DFT results

With LDA (VWN), we obtain for δ-AuSn a mean density of states in a window of roughly ±0.4 eV centred on EF of 0.342 states/eV per atom.